DFT results

Formula & Symmetry & Case & Method & Remark & Result & experiment \\
\hline
rhombohedral ScGeBiTe4 & R3m & - & DFT (r2SCAN) & - & hole conductivity effective mass (directional harmonic mean) 0.208 m_e & - \\
orthorhombic Ga3PAs2 & Imm2 & (1 0 0) slab, 3.9 Å film & DFT (PBEsol) & - & ionization energy 5.33 eV & - \\
PbAg & - & (110) film, about 13 Å thick, with Au for the outermost Ag & DFT (PBE) & - & average nearest-neighbor distance ⟨dNN⟩ 3.104 Å; thickness d from the bottommost to the topmost atom 10.62 Å; substituent–host NN distance in the slab 3.033 Å & - \\
trigonal Al2GaP3 & P3m1 & (11-20) slab, 3.9 Å film & revPBE & - & CBM depth below vacuum 3.51 eV & - \\
hexagonal GaS & - & - & r2SCAN+D3(BJ) & - & CBM effective mass 0.57 m_e & - \\
tetragonal Zn2MgCdSe4 & P-42m & neutral magnesium monovacancy (V_Mg), 32-atom cell & DFT (PBE) & - & mean outward displacement of first-shell atoms from the defect site -0.133 Å; maximum atomic displacement in the host lattice 0.173 Å & - \\
trigonal Sn3S4TeSe & P3m1 & - & PBE+D3(BJ) & - & average DOS within approximately ±0.4 eV of the Fermi level 0.196 states/eV per atom; alloy formation enthalpy from the P3m1 parent compounds Sn3S4Se2 and Sn3S4Te2 1.055 meV atom⁻¹ & - \\
hexagonal W3ZrHf2N6 & P-6 & neutral tungsten-on-hafnium antisite (W_Hf) (site 2 of 2), 36-atom cell, from the pure elements & PET-OMat-S (machine-learned potential) & - & formation energy 3.51 eV & - \\
GaAs & - & (1 1 0) slab, 8.1 Å film & DFT (PBE) & - & ionization energy 4.96 eV & ionisation energy 5.56 eV ((110) face) \\
MoAs & P63/mmc & P substituting for As, 25% P & DFT (PBEsol) & - & average DOS within approximately ±0.4 eV of the Fermi level 0.482 states/eV per atom & - \\
NiSi2 & - & (111) film, about 9 Å thick, with V for the outermost Si & DFT (PBEsol) & - & average nearest-neighbor distance ⟨dNN⟩ 2.310 Å; thickness d from the bottommost to the topmost atom 7.742 Å; substituent–host NN distance in the slab 2.351 Å & - \\
tetragonal MoTiN & I-4m2 & - & DFT (PBEsol) & - & average DOS within approximately ±0.2 eV of the Fermi level 0.547 states/eV per atom & - \\
trigonal Co2Rh & P-3m1 & (10-10) slab, 4.5 Å film & DFT (PBE) & - & average nearest-neighbor distance ⟨dNN⟩ 2.422 Å; film thickness (nucleus to nucleus) 3.290 Å; min. internuclear distance 2.368 Å & - \\
PtK2C2 & - & (11-20) film, about 10 Å thick (on the ordered crystal's own axes), with Na for the outermost K & HSE06@PBE & - & calculated Eg 1.16 eV & - \\
orthorhombic In4Cu & Ccce & - & DFT (PBEsol) & - & lowest optical-branch frequency at the BZ center (negative for an imaginary mode) 35.31 cm-1 & - \\
rhombohedral CoNaOTe & R3m & (11-20) slab, 4.9 Å film & DFT (r2SCAN) & doubtful: the cells may differ in a second way, such as a distortion that only some of them made, so their differences needn't come from the stated change & maximum spin magnetic moment on a single atom 2.476 Bohr magnetons & - \\
trigonal PbSbAsO6 & P312 & - & MACE-MPA-0 (machine-learned potential) & - & cell volume per atom 14.3 Å^3/atom & - \\
hexagonal WN2 & P-6m2 & - & PBE0+D3(BJ) & - & calculated Eg 2.37 eV & - \\
GaFe3 & - & (111) film, about 8 Å thick, with Ni for the outermost Fe & r2SCAN+rVV10 & - & magnetic moment 1.20 μB/atom & - \\
WMoSi4 & - & (100) film, about 8 Å thick ({001} on the underlying tetragonal axes), with Ge for the outermost Si & PBE+SOC & - & average DOS within approximately ±0.2 eV of the Fermi level 0.596 states/eV per atom & - \\
trigonal Pd12Th3Hf & P-3m1 & neutral thorium monovacancy (V_Th) (site 1 of 2), 32-atom cell & DFT (r2SCAN) & - & average DOS within approximately ±0.4 eV of the Fermi level 0.262 states/eV per atom & - \\
alpha-cristobalite SiO2 & - & (0 0 1) slab, 5.3 Å film & PBE+D3(BJ) & - & ionization energy 7.90 eV & SiO2 (amorphous): ionisation energy 9.4 eV \\
rhombohedral WTi7C4 & R3m & neutral carbon self-interstitial (C_i), 24-atom cell & DFT (r2SCAN) & - & average DOS within approximately ±0.4 eV of the Fermi level 0.467 states/eV per atom & - \\
LiIr & P-6m2 & - & DFT (PBEsol) & doubtful & mean carrier speed at the Fermi energy 4.985 10⁵ m/s & - \\
trigonal AlWN2 & P3m1 & - & SevenNet-0 (machine-learned potential) & - & bulk elastic modulus 181 GPa & - \\
trigonal Pb2SnCs3Br9 & P-3m1 & - & DFT (r2SCAN) & doubtful: the cell and its end members may not have kept one structure & alloy formation enthalpy from the Pm-3m parent compounds CsPbBr3 and CsSnBr3 0.985 meV atom⁻¹ & - \\
SnC & - & sheet & hybrid DFT (HSE06) & - & ionization energy 4.94 eV & - \\
cubic Ga4ZnMgO8 & F-43m & - & DFT (PBEsol) & - & εs 10.6 & - \\
trigonal WSeTe & P-3m1 & sheet, 3 layers & rev-vdW-DF2 & doubtful & CBM depth below vacuum 3.64 eV & - \\
orthorhombic NbTaAsP & Imm2 & (1 0 0) slab, 6.7 Å film & optB88-vdW & doubtful: it includes the strain energy of another functional's geometry & surface energy per unit area 2.44 J/m2 & - \\
hexagonal Ti3Si3N8 & P-6 & gallium substitutional on titanium (Ga_Ti), 1 in 6 & MACE-MPA-0 (machine-learned potential) & - & energy of substitution 2.50 eV & - \\
Rh & - & (1 1 1) slab, 19.7 Å film & revPBE & - & average DOS within approximately ±0.2 eV of the Fermi level 1.406 states/eV per atom & - \\